Sc4TeSe5 (C2) by PET-OMAD-S (machine-learned potential) -> volume 24.5 Å³ per atom
wurtzite ZnS (P63mc), +2% biaxial strain in the (10-10) plane by HSE06 -> calculated smallest direct gap 3.195 eV; vs observed: unstrained ZnS (2H, P63mc): band gap 3.91 eV (2 K, gap at Gamma)
AgAl3As2Se2 (P-4m2) by r2SCAN+SOC -> electron effective mass 0.16 electron masses
Ti2ZrMoN4 (P-6m2) by PBEsol -> elastic constant C33 607.1 GPa, elastic constant C44 145.9 GPa, Poisson's ratio (Hill average) 0.273, longitudinal speed of sound in a polycrystal 8.446 km/s, transverse speed of sound in a polycrystal 4.717 km/s, elastic Debye temperature 720.5 K